DFT (LDA) gives NaKCsP in P-3m1, no. 164 a calculated largest spacing between adjacent energy levels near the Fermi level of 0.288 eV and a calculated energy separation between the highest filled and lowest empty states of 0.288 eV.
DFT-r2SCAN gives the (100) surface of Ca2Pt2In in C2/c (14.5 Å film) a density of electronic states g(E) within roughly 0.2 eV on either side of the Fermi level of 0.461 states/eV per atom.
DFT-r2SCAN gives the (11-20) facet of Al2Cu2Co3 in R3m, no. 160 (slab thickness = 5.2 Å) a mean nearest-neighbour (NN) spacing of 2.383 angstrom, a slab thickness d between the centres of the outermost atoms of 4.437 angstrom and a shortest nearest-neighbor distance of 2.269 angstrom.
PET-OMAD-S (machine-learned potential) predicts that a vanadium-for-W substitution (site 3 of 4) in W3Ta2 in P4/mmm, no. 123 (on 1 of 24 sublattice sites) has a ΔE_sub of -0.02 eV.
DFT-PBEsol predicts that MgPb2N6Ge6O6 in R-3, no. 148 has a calculated band-gap energy of 2.65 eV.
DFT-r2SCAN gives ordered In0.5Ga0.5N in Cc, no. 9 a unit cell dimension a of 6.760 angstrom, a length of lattice vector b of 11.63 angstrom and a c of 5.431 angstrom.
DFT-r2SCAN predicts that the (010) facet of UNa2O3 in C2/m, no. 12 (slab thickness = 15.3 Å) (remark: doubtful) has a work function φ of 1.99 eV.
DFT-r2SCAN predicts that the (100) facet of Cu2AuMg in I4/mmm, no. 139 (slab thickness = 3.9 Å) has a mean nearest-neighbour (NN) spacing of 2.552 angstrom, a slab thickness d between the centres of the outermost atoms of 2.447 angstrom and a shortest nearest-neighbor distance of 2.478 angstrom.
DFT-r2SCAN gives a neutral Ge monovacancy (VGe) (site 2 of 7) in Sn5Si2Ge7 in R3m, no. 160 (42-atom supercell) (remark: doubtful: a label or description may not fit the structure that was computed) a density of electronic states g(E) within roughly 0.4 eV on either side of the Fermi level of 0.186 states/eV per atom.
HSE12 predicts that a (001)-oriented film of zinc tungsten oxide (ZnWO4) (~8 Å slab cut parallel to {101} of the tetragonal parent structure, with Se occupying the outermost O sites) has a calculated band-gap energy of 0.93 eV.
optPBE-vdW predicts that the (11-20) surface of SrGe2 in R-3m (8.2 Å film) has an E_vac − E_CBM of 3.37 eV.
revTPSS gives sodium sulfhydrate (NaHS) in R3m, no. 160 a calculated largest spacing between adjacent energy levels near the Fermi level of 3.581 eV and a calculated energy separation between the highest filled and lowest empty states of 3.581 eV.